Computed values

platinum solute at the Σ9 (114)[1-10] coincidence-site-lattice symmetric tilt boundary in bcc molybdenum, on a Mo site at a distance of 1.9 Å from the grain boundary plane, 1 solute atom per 0.84 nm² of boundary by DFT-r2SCAN (remark: this method missed its lab check) → solute segregation energy, referenced to a substitutional site in bulk Mo (negative values favour segregation) -0.81 eV